When Hf(HCl)(NH) adsorbed on Hf/N-terminated HfN(100) is calculated with rev-vdW-DF2 (remark: the program warned about an electronic state; some starts fell apart, so it may be short-lived), the minimum adsorbate–surface Hf–N distance is 2.17 Å, the shortest adsorbate-surface Hf-Hf bond length is 2.98 Å, the minimum adsorbate–surface N–Hf distance is 2.33 Å, the d(Hf–Cl) in the adsorbate is 2.52 Å, the d(Cl–H) in the adsorbate is 1.46 Å and the d(Hf–N) in the adsorbate is 2.01 Å.